* Ru₃IrNiAl₅ in P4mm, Pt incorporated on the Ni sublattice (PtNi), 1/4 substitution: PBEsol ΔE_sub -0.82 eV
* Zr₅TaSb₂ in C2/c, Pb incorporated on the Sb sublattice (PbSb), 1/8 substitution: HSE06 ΔE_sub 1.34 eV
* Ag₄TiTe₄ in I4̄2m, Hf incorporated on the Ti sublattice (HfTi), 1/4 substitution: HSE06 (remark: doubtful: it includes the strain energy of another functional's geometry) ΔE_sub -0.54 eV
* chalcopyrite CuGaSe2 in I-42d, Ta substituting for Ga, 1 in 10: HSE06 (remark: doubtful: it includes the strain energy of another functional's geometry) ΔE_sub 1.76 eV
* ordered Cd₀.₂Hg₀.₈Te in I4̄, As incorporated on the Te sublattice (AsTe) (next to 4 Hg), 1/15 substitution: r2SCAN+rVV10 ΔE_sub 0.95 eV
* CdSbP in C2, Te incorporated on the Sb sublattice (TeSb), 1/8 substitution: HSE06 (remark: doubtful: it includes the strain energy of another functional's geometry) ΔE_sub 0.46 eV
* Ir₇Al in Fm3̄m, Hg incorporated on the Al sublattice (HgAl), 1/4 substitution: r2SCAN ΔE_sub 3.74 eV
* ScFe₆Sn₆ in P6/mmm, Bi incorporated on the Sn sublattice (BiSn) (site 3 of 3), 1/18 substitution: SevenNet-l3i5 (machine-learned potential) ΔE_sub 0.78 eV
* BaCaZnIn in F-43m, Zr substituting for Ca, 1 in 8: PBEsol (remark: doubtful) ΔE_sub 1.09 eV
* ε-InSe in P6̄m2, Be incorporated on the Se sublattice (BeSe) (site 2 of 2), 1/16 substitution: rVV10 (remark: doubtful) ΔE_sub 3.63 eV
* Cd7ZnSeTe7 in Cm, P substituting for Te (site 3 of 7), 1 in 21: r2SCAN+D3(BJ) (remark: doubtful: it includes the strain energy of another functional's geometry) ΔE_sub 1.64 eV
* FeGe₂ in I4/mcm, Sb incorporated on the Ge sublattice (SbGe), 1/16 substitution: r2SCAN ΔE_sub 0.45 eV
* MnGaGe in P4/nmm, Sn substituting for Ge, 1 in 8: PBEsol ΔE_sub 0.55 eV
* AlPS₃Se in P1, Co incorporated on the Al sublattice (CoAl), 1/6 substitution: r2SCAN+rVV10 ΔE_sub 2.61 eV
* Sr₂Ir₄SnSb₃ in C222, P incorporated on the Sb sublattice (PSb) (5-fold site), 1/9 substitution: r2SCAN ΔE_sub -0.57 eV
* Sc6GeSe2S3 in C2/m, Zr substituting for Sc (site 2 of 2), 1 in 18: rev-vdW-DF2 (remark: doubtful: it includes the strain energy of another functional's geometry) ΔE_sub 0.88 eV